GeAsSe, Al substituting for Ge (site 2 of 2) in a sheet, 1 in 8 / LDA / work function 5.80 eV
Sb2SeTe2, substitutional Br impurity at the Se site (Br_Se) in a sheet, 14.3% Br-doped, at an in-plane biaxial strain of +0.75% / PBEsol (remark: doubtful) / work function 4.56 eV